Calculated properties

Crystal	Space group	Case	Functional	Remark	Result
HfO2(-111) (monoclinic, hydroxylated, terminal OH 2.3/nm², bridging OH 2.3/nm²)	-	band of the torsion of OH bonded to Hf (one mode per cell) at the reacting site before the step O-H* + Ru(EtCp)(dmpd) → O-Ru(EtCp)* + Hdmpd (dmpd = 2,4-dimethylpentadienyl), in-plane cell area of 1.3 nm²	GGA-PBEsol	not checked against measurements	IR intensity per cell with the field normal to the surface 38 km/mol
single Pd_Ti substitution 2.2 Å below the (100) surface of TiN	-	-	r2SCAN+rVV10 on rescaled rev-vdW-DF2 geometries	the same calculation in rev-vdW-DF2 missed its lab check on pure metals; run without spin, though it may be magnetic	ΔE_sub (Pd from Pd(s), Ti to Ti(s)) 5.56 eV; impurity segregation energy, E(this site) − E(same site type 4.2 Å deep) -0.71 eV
reaction Zr(C2H5)CpCl2* → Zr(C2H4)CpCl2* + H* on Al-terminated D023-ZrAl3(110)	-	-	harmonic transition-state theory on optB88-vdW//rev-vdW-DF2	the same calculation in rev-vdW-DF2 missed its lab check on barriers; the barrier may be too low, as DFT didn't follow the whole path; the barrier may be far too high, as the path may not begin at the reactant's lowest pose	lg(k_rev/s⁻¹) at 300 °C, site-normalised, unit coverages 4.9
amorphous In-Zn oxide (In:Zn = 1:2)	-	In atom (bonded to 4 O; 3.66 Å from the defect) at an O vacancy with one H 2.5 Å away (charge -1; as H on metal; the missing O was bonded to 1 In and 3 Zn; the metals nearest to the vacant site are In at 1.6 Å, Zn at 1.8 Å, Zn at 1.8 Å, Zn at 2.1 Å and In at 3.4 Å)	r2SCAN meta-GGA	such values missed their lab check, which had only other elements; a learned potential made the glass; it may ionize in a larger cell; metals trap two of the electrons, and in HSE06 such forms are almost never as stable as charge +1	nuclear quadrupole interaction constant C_Q(¹¹⁵In) -260 MHz; EFG asymmetry parameter η 0.24
amorphous In-Ga-Zn-O (In:Ga:Zn = 1:3:2)	-	O atom (bonded to 1 In, 2 Ga and 1 Zn; 2.63 Å from the defect) at an O vacancy (charge 0; the missing O was bonded to 1 In, 1 Ga and 2 Zn; nearest metals In at 1.5 Å, Zn at 1.8 Å, Ga at 2.0 Å, Zn at 2.5 Å and Ga at 3.6 Å)	r2SCAN meta-GGA	such values missed their lab check; a learned potential made the glass	C_Q(¹⁷O) -2.89 MHz; EFG asymmetry parameter η 0.25
gas-phase reaction InCl3 + CH3SH → In(CH3S)Cl2 + HCl	-	-	transition-state theory with Eckart tunneling on ωB97M-V//ωB97X-D3(BJ)	this method missed its lab check on rates	log10 of the high-pressure-limit rate constant (cm³ molecule⁻¹ s⁻¹) at 100 °C -14.1; log10 of the high-pressure-limit rate constant (cm³ molecule⁻¹ s⁻¹) at 200 °C -14.1; log10 of the high-pressure-limit rate constant (cm³ molecule⁻¹ s⁻¹) at 300 °C -14.1; log10 of the high-pressure-limit rate constant (cm³ molecule⁻¹ s⁻¹) at 400 °C -14.1
cubic SrTiO3 (Pm-3m) with Ce at 3.7% of the Ti positions and a dopant density of 6.2 × 10²⁰ /cm³	-	periodically repeated neutral dopants, lattice constants fixed at the undoped r2SCAN values, no SOC	LAK on r2SCAN geometries	the same calculation in HSE06 missed its lab check; forms that distort the whole host were lower	calculated change in Eg with doping (host-like valence edge to host-like conduction edge) 0.054 eV
Ti	P63/mmc	free-standing 1.78 nm thick (10-10) film, 14 atomic layers, both faces Ti-terminated and cut 0.85 Å above the next layer, 300 K, current along [1-210], by projection on atomic spheres	r2SCAN meta-GGA	magnetic here, unlike the bulk, perhaps spuriously; functionals differ widely on its moments; the density wasn't fully converged; its bands differ slightly from the self-consistent ones	layer-resolved ballistic conductance fraction (layer 13 from the top) 7.7 %; layer-resolved ballistic conductance fraction (layer 14 from the top) 11.2 %
reduced-density amorphous InGaZnO4 (ρ = 5.53 g cm⁻³)	-	O atom (bonded to 3 In and 1 Ga; to 4 In without the defect; 3.84 Å from the defect) at an O vacancy with one H 2.5 Å away (charge -1; as H on metal; the missing O was bonded to 4 In; the metals nearest to the vacant site are In at 1.9 Å, In at 2.0 Å, In at 2.5 Å, In at 2.7 Å and Ga at 3.6 Å)	r2SCAN meta-GGA	not checked against measurements; a learned potential made the glass; metals trap two of the electrons, and in HSE06 such forms are almost never as stable as charge +1; includes a lasting rearrangement of the glass; without the cell's charged background, about 0.2 eV higher per unit of positive charge; with the core hole its sign may differ	initial-state O 1s binding energy relative to the average for oxygen in the defect-free film -0.31 eV; initial-state ΔBE(O 1s) vs. the same atom without the defect -0.27 eV
non-crystalline SiO2 carrying 4.1 OH per nm² of surface	-	Hf atom (bonded to 4 O, and to O of the surface) of intact adsorbed Hf(OEt)4, adsorbed at an areal density of 0.34/nm²	PBEsol ΔSCF on r2SCAN+rVV10 geometries	not checked against measurements; one small patch, and a learned potential made the glass; the surface is metastable, as it has a lower form; at best metastable, as a reacted form is lower; less sure for a transition metal in a compound	core-level Hf 4f7/2 binding-energy shift (relative to Hf bonded to 4 O in gaseous Hf(OEt)4) 0.34 eV
non-crystalline In-Zn oxide of metal composition In:Zn = 1:5	-	O atom (bonded to 4 Zn at 1.93 to 2.05 Å), defect-free, melt-quenched sample 3	r2SCAN with semicore states	such values missed their lab check; a learned potential made the glass	C_Q(¹⁷O) -0.86 MHz
non-crystalline In-Ga oxide of metal composition In:Ga = 1:5	-	Ga atom (with a share of the trapped electrons; neighbours O at 1.93, 1.96 and 2.00 Å; nearest metal Ga at 2.62 Å; 1.3 Å from the defect) at an O vacancy (charge 0; the missing O was bonded to 1 In and 2 Ga; nearest metals Ga at 1.3 Å, Ga at 1.4 Å, In at 2.6 Å, Ga at 3.3 Å and In at 3.7 Å)	LAK ΔSCF on r2SCAN geometries	not checked against measurements; a learned potential made the glass	XPS chemical shift ΔEb of the Ga 2p level relative to its mean in the defect-free film -0.25 eV
non-crystalline Ga-Zn oxide of metal composition Ga:Zn = 1:2	-	O atom (bonded to 2 Ga and 1 Zn; 3.77 Å from the defect) at an O vacancy (charge +2; the missing O was bonded to 1 Ga and 3 Zn; nearest metals Zn at 2.3 Å, Zn at 2.4 Å, Zn at 2.7 Å, Ga at 3.0 Å and Ga at 3.5 Å)	HSE06 on r2SCAN geometries	such values missed their lab check; a learned potential made the glass	C_Q(¹⁷O) 5.40 MHz
H-Ge(110) surface with each top Ge atom singly terminated	-	etch step (*Ge)(*GeH)2GeH + N2O(g) → (*GeH)2GeH-O-*Ge + N2(g) (N2O inserting O into the Ge-Ge back bond), simulation cell of 1.36 nm²	HSE06-D3(BJ)//r2SCAN+rVV10	its k-points omit Γ, so the gap may be too wide	vacuum-referenced energy of the slab's lowest unoccupied state after reaction and desorption of any volatile product -2.66 eV
reaction NH3* + F* → NH2* + HF* on Al/Cu-terminated η2-CuAl(001) (axes b < c < a)	-	-	harmonic transition-state theory on optB88-vdW//rev-vdW-DF2	the same calculation in rev-vdW-DF2 missed its lab check on barriers; a lower minimum lies just before the saddle	log₁₀(k1/s⁻¹), forward step, per site with θ = 1 for each adsorbed reactant, T = 200 °C -6.0; log₁₀(k1/s⁻¹), forward step, per site with θ = 1 for each adsorbed reactant, T = 300 °C -2.8; log₁₀(k1/s⁻¹), forward step, per site with θ = 1 for each adsorbed reactant, T = 400 °C -0.6
aluminum nitride	-	Fe substitutional on Al (Fe_Al), charge +1, spin 2, about C3v symmetry, nucleus: Fe with 4 N at 1.89 to 1.91 Å, part of the defect and with the most spin	DD-PBE0 on HSE06 geometries	-	atomic spin population (Voronoi partitioning) 3.669 electrons
β-Ga2O3:Re (C2/m) with [Re] = 1.6×10²¹ cm⁻³ (4.17% of the Ga sites)	-	periodic array of neutral dopants, site beside 6 O, at the undoped r2SCAN lattice, a competing form, site symmetry m	r2SCAN meta-GGA	not checked against measurements	energy relative to the preferred form with site symmetry m 1.01 eV; ⟨dNN⟩ around Re 2.065 Å; smallest first-neighbour distance around rhenium 1.974 Å; longest first-neighbour distance around the rhenium atom 2.129 Å; distance of Re from the ideal lattice position 0.04 Å
amorphous In-Ga-Zn-O (In:Ga:Zn = 1:3:6)	-	O atom (bonded to 1 Ga and 3 Zn; 3.13 Å from the defect) at an O vacancy holding two H (charge 0; as two H on metals; the missing O was bonded to 4 Zn; nearest metals Zn at 1.8 Å, Zn at 2.1 Å, Zn at 2.4 Å, Zn at 2.8 Å and Ga at 3.4 Å)	HSE06 on r2SCAN geometries	such values missed their lab check; a learned potential made the glass	C_Q(¹⁷O) 2.85 MHz
borosilicate glass (BSG) with 4 B atoms per 15 Si atoms (Si30B8O72 cell)	-	reaction Si-O + HCl → Si-Cl + H-O of one molecule with one Si-O bond, at one 1.63 Å bond selected for low product energy, attacked Si coordinated by 4 O, leaving O by 1 B and 1 Si, Si–O–B angle 137°	r2SCAN+rVV10	barely checked against measurements; the glass is a bond-switching model; probably about 0.2 eV too low, to judge by coupled cluster on molecules	ΔE‡ (relative to the separated gas molecule and glass) 1.10 eV; ΔE‡ relative to the molecule's lowest minimum beside the bond 0.49 eV
surface reaction Al(CH3)2Cl* + NiCl2* ⟶ Al(CH3)2Cl2* + NiCl* on the Al-terminated Ni2Al3(10-11) slab	-	-	harmonic transition-state theory on optB88-vdW//rev-vdW-DF2	the same calculation in rev-vdW-DF2 missed its lab check on barriers; a lower path, on which other bonds change too, may exist	log₁₀(k1/s⁻¹), forward step, per site with θ = 1 for each adsorbed reactant, T = 200 °C 3.7; log₁₀(k1/s⁻¹), forward step, per site with θ = 1 for each adsorbed reactant, T = 300 °C 5.3; log₁₀(k1/s⁻¹), forward step, per site with θ = 1 for each adsorbed reactant, T = 400 °C 6.4; lg(k_rev/s⁻¹) at 300 °C, site-normalised, unit coverages 4.8
hydroxylated anatase TiO2(001), with 4.7 terminal OH per nm²	-	C atom (bonded to H and 2 C) of intact adsorbed acetylacetone (enol), coverage 0.78 per nm²	r2SCAN on r2SCAN+rVV10 geometries	the real surface's full reconstruction is left out	Bader atomic charge q(C) in the electronic ground state 0.13 e; C Bader charge (core-hole state, incl. hole charge) -1.25 e; Bader electrons gained by the adsorbate upon core-hole creation (overestimates the charge transfer) 0.11
interstitial O in amorphous Ga-Zn oxide (Ga:Zn = 5:1)	-	at a site where it rests at charge 0 as a peroxide ion, with O bonded to Ga at 2.00 Å, Zn at 2.32 Å, and O bonded to Ga at 1.89 Å, Ga at 1.93 Å, Fermi level at the conduction band minimum, against ½O2	HSE06 hybrid DFT	a learned potential made the glass; not checked against measurements, and a related check on crystals missed; one site in one model	energy of formation for charge state -2 -2.56 eV
reaction Ni(acac)* → Ni(CH3C(O)CHC(CH2)O)* + H* on Al-terminated NiAl(100)	-	acac: acetylacetonate	RPBE//rev-vdW-DF2	this method puts whole depositions too far uphill	reaction energy for separately adsorbed reactants and products -0.59 eV
ScAl	Pm-3m	Y migration by the vacancy mechanism, starting from Y on Al's site and a vacancy of Al, whose lowest pair has Y moved to Sc's site, rich limits set by the pure elements or spontaneous vacancies, ignoring other compounds	RPBE on r2SCAN geometries	the same calculation in r2SCAN missed its lab check; the whole cell distorts, so it may depend on the cell's size; an upper bound; diffusion in real samples may be far faster	activation energy of diffusion with equilibrium vacancies, Sc-rich 2.60 eV; activation energy of diffusion with equilibrium vacancies, Al-rich 3.47 eV